Calculated properties

| formula | symmetry | system | functional | result |
|---|---|---|---|---|
| rhombohedral AlGaSe₃ | R3̄c | - | MACE-MPA-0 (machine-learned potential) | Voigt–Reuss–Hill shear modulus 19.15 GPa; E_VRH 50.95 GPa; c11 100.5 GPa; c12 55.67 GPa; c13 25.87 GPa; c33 61.99 GPa |
| Ti3NbAl2C2 | P-3m1 | P-3m1 order with 17% unlike pairs | SevenNet-l3i5 (machine-learned potential) | Voigt–Reuss–Hill shear modulus 70.64 GPa; E_VRH 182.3 GPa; frequency of the highest optical mode at Γ in the computed cell 548.5 1/cm; total-energy difference E − E(ordered P3m1) -0.260 meV per atom |